When N-site Si (next to 6 Sc) in GaSc<sub>3</sub>N<sub>4</sub> (space group P4/mmm) (6.25% Si-doped) is calculated with DFT-PBEsol (remark: doubtful), the net spin magnetic moment per cell is 0.002 Bohr magnetons and the largest on-site spin moment is 0.000 Bohr magnetons.
When In-site Pb (site 1 of 3) in ScInN<sub>2</sub> (space group P3m1) (site fraction 1/9) is calculated with r²SCAN+rVV10 (remark: doubtful), the net spin magnetic moment per cell is 0.236 Bohr magnetons and the largest on-site spin moment is 0.042 Bohr magnetons.
When C-site B in Si<sub>2</sub>CO<sub>6</sub> (space group C2) (site fraction 1/6) is calculated with DFT-PBE, the net spin magnetic moment per cell is 1 Bohr magnetons and the largest on-site spin moment is 0.196 Bohr magnetons.
When Te-site As (next to 4 Cd) in MgCd<sub>2</sub>SeTe<sub>2</sub> (space group P3m1) (site fraction 1/8) is calculated with DFT-r2SCAN (remark: doubtful: the moment doesn't fit the electron count, so bands are partly filled on this k-mesh), the net spin magnetic moment per cell is 0.554 Bohr magnetons and the largest on-site spin moment is 0.104 Bohr magnetons.
We ran WC on Al-site Zn in In<sub>2</sub>GaAlO<sub>6</sub> (space group P-6m2) (site fraction 1/4) (remark: doubtful: a missing or small moment may come from starting with too little spin, or none) and found that its net spin magnetic moment per cell is 0.000 Bohr magnetons and its largest on-site spin moment is 0.000 Bohr magnetons.
We ran DFT-PBE on Zn-site Ga in Zn<sub>3</sub>Al<sub>2</sub>S<sub>6</sub> (space group R3) (site fraction 1/9) (remark: doubtful: the moment doesn't fit the electron count, so bands are partly filled on this k-mesh) and found that its net spin magnetic moment per cell is 0.865 Bohr magnetons and its largest on-site spin moment is 0.249 Bohr magnetons.
We ran DFT-PBEsol on a neutral Ge vacancy in a sheet of GeSSe (with -1% equibiaxial in-plane strain applied to a 36-atom cell) (remark: doubtful) and found that its net spin magnetic moment per cell is 0.245 Bohr magnetons and its largest on-site spin moment is 0.008 Bohr magnetons.
When a neutral Sc vacancy (site 2 of 2) in Sc<sub>2</sub>GaAlO<sub>6</sub> (space group R3) (supercell of 40 atoms) is calculated with PBE+rVV10L, the net spin magnetic moment per cell is 2.999 Bohr magnetons and the largest on-site spin moment is 0.337 Bohr magnetons.
When O-site N (next to 3 Sn and 1 Zn) in MgZnSn<sub>4</sub>O<sub>10</sub> (space group Amm2) (5% N-doped) is calculated with WC, the net spin magnetic moment per cell is 1 Bohr magnetons and the largest on-site spin moment is 0.661 Bohr magnetons.
We ran DFT-PBE on a neutral S vacancy in MnS (manganous sulfide) (space group I-4m2) (+2% biaxial strain in the (001) plane, 32-atom supercell) and found that its net spin magnetic moment per cell is 0.000 Bohr magnetons and its largest on-site spin moment is 4.151 Bohr magnetons.
We ran DFT-r2SCAN on O-site N (site 3 of 3) in SrHfO<sub>3</sub> (strontium hafnium oxide) (space group Cmcm) (4.17% N-doped) and found that its net spin magnetic moment per cell is 1 Bohr magnetons and its largest on-site spin moment is 0.530 Bohr magnetons.
When Cr-site Sn in MnCr<sub>2</sub>O<sub>4</sub> (manganese(II) chromite) (space group F-43m) (site fraction 1/8) is calculated with DFT-PBE (remark: doubtful: the moment doesn't fit the electron count, so bands are partly filled on this k-mesh), the net spin magnetic moment per cell is 20.42 Bohr magnetons and the largest on-site spin moment is 4.452 Bohr magnetons.
We ran DFT-PBE on In-site Mg in InAl<sub>3</sub>O<sub>6</sub> (space group R3) (site fraction 1/4) (remark: doubtful: the moment doesn't fit the electron count, so bands are partly filled on this k-mesh) and found that its net spin magnetic moment per cell is 0.897 Bohr magnetons and its largest on-site spin moment is 0.041 Bohr magnetons.
We ran DFT-PBE on Ti-site Bi in hexagonal zinc metatitanate (site fraction 1/8) and found that its net spin magnetic moment per cell is 1 Bohr magnetons and its largest on-site spin moment is 0.145 Bohr magnetons.
We ran PBE+U on Mn substituting for Cu in Cu2O (space group Pn-3m) (1 in 32) (remark: doubtful: the moment doesn't fit the electron count, so bands are partly filled on this k-mesh) and found that its net spin magnetic moment per cell is 4.25 Bohr magnetons and its largest on-site spin moment is 4.357 Bohr magnetons.
We ran DFT-PBE on O-site N in RbLaO<sub>2</sub> (space group R-3m) (site fraction 1/14) and found that its net spin magnetic moment per cell is 1 Bohr magnetons.
We ran PBE+D3 on a neutral Ga vacancy (4-fold site) in Ga<sub>2</sub>Al<sub>2</sub>GeO<sub>8</sub> (space group Cm) (supercell of 26 atoms) and found that its net spin magnetic moment per cell is 3 Bohr magnetons and its largest on-site spin moment is 0.420 Bohr magnetons.
We ran vdW-DF-cx on a neutral Ni vacancy in hexagonal perovskite rubidium nickel trichloride (supercell of 30 atoms) (remark: not the ground state) and found that its net spin magnetic moment per cell is 8 Bohr magnetons and its largest on-site spin moment is 1.370 Bohr magnetons.
When a neutral Mo-on-Te antisite (next to 3 Mo) in WMoSe<sub>2</sub>Te<sub>2</sub> (space group P3m1) (supercell of 24 atoms) is calculated with DFT (LDA), the net spin magnetic moment per cell is 2 Bohr magnetons and the largest on-site spin moment is 1.126 Bohr magnetons.
When Ni-site Al in dinickel orthosilicate spinel (site fraction 1/8) is calculated with DFT-PBE, the net spin magnetic moment per cell is 13 Bohr magnetons and the largest on-site spin moment is 1.563 Bohr magnetons.
We ran SCAN on Sb substituting for Pb in cotunnite (PbCl2) (space group Pnma) (12.5% Sb) and found that its net spin magnetic moment per cell is 1 Bohr magnetons and its largest on-site spin moment is 0.328 Bohr magnetons.
When a neutral P self-interstitial in GaP (gallium monophosphide) (space group R-3m) (supercell of 28 atoms) is calculated with DFT-PBE (remark: doubtful), the net spin magnetic moment per cell is 0.344 Bohr magnetons and the largest on-site spin moment is 0.052 Bohr magnetons.
We ran TPSS on Te-site P (site 3 of 3) in a sheet of Sb<sub>4</sub>Se<sub>3</sub>Te<sub>3</sub> (site fraction 1/6) (remark: doubtful) and found that its net spin magnetic moment per cell is 0.333 Bohr magnetons and its largest on-site spin moment is 0.027 Bohr magnetons.
When Cd<sub>4</sub>Zn<sub>4</sub>SbSe<sub>5</sub>Te<sub>2</sub> (space group Pmm2) (large pair separation) is calculated with DFT-PBE (remark: doubtful), the net spin magnetic moment per cell is 0.229 Bohr magnetons, the largest on-site spin moment is 0.023 Bohr magnetons and the pair binding energy (negative = bound) is -0.260 eV.
We ran DFT-r2SCAN on F-site Cl in rhombohedral ferric fluoride (space group R-3c) (site fraction 1/24) (remark: not the ground state) and found that its net spin magnetic moment per cell is 40 Bohr magnetons and its largest on-site spin moment is 4.334 Bohr magnetons.
When Zr-site Nb in ZrTiS<sub>4</sub> (space group P-3m1) (site fraction 1/4) is calculated with optB88-vdW (remark: doubtful), the net spin magnetic moment per cell is 0.096 Bohr magnetons and the largest on-site spin moment is 0.041 Bohr magnetons.
We ran DFT-r2SCAN on Sn substituting for Sb in trigonal Cs3Sb2Br9 (space group P-3m1) (1 in 4) (remark: doubtful) and found that its net spin magnetic moment per cell is 0.996 Bohr magnetons and its largest on-site spin moment is 0.198 Bohr magnetons.
When a neutral Br vacancy in Cs<sub>3</sub>RbBr<sub>2</sub>I<sub>2</sub> (space group R-3m) (supercell of 32 atoms) is calculated with DFT-PBEsol, the net spin magnetic moment per cell is 0.991 Bohr magnetons and the largest on-site spin moment is 0.017 Bohr magnetons.
We ran DFT (LDA) on Ga-site Zn (site 1 of 4) in Ga<sub>4</sub>Te<sub>2</sub>SeS (space group P3m1) (site fraction 1/16) (remark: doubtful: the moment doesn't fit the electron count, so bands are partly filled on this k-mesh) and found that its net spin magnetic moment per cell is 0.544 Bohr magnetons and its largest on-site spin moment is 0.048 Bohr magnetons.
We ran HSE03 on O-site F (5-fold site) in SrRuO<sub>3</sub> (monostrontium ruthenate) (space group Imma) (site fraction 1/18) and found that its net spin magnetic moment per cell is 11 Bohr magnetons and its largest on-site spin moment is 1.136 Bohr magnetons.
We ran DFT-PBEsol on Si substituting for As (site 2 of 2) in CrAsBr (space group R3m) (6.25% Si) and found that its net spin magnetic moment per cell is 33 Bohr magnetons and its largest on-site spin moment is 2.340 Bohr magnetons.
We ran r²SCAN+D3(BJ) on a neutral S vacancy (site 2 of 3) in a sheet of ZrSSe (supercell of 24 atoms) (remark: doubtful: the moment doesn't fit the electron count, so bands are partly filled on this k-mesh) and found that its net spin magnetic moment per cell is 1.5 Bohr magnetons and its largest on-site spin moment is 0.161 Bohr magnetons.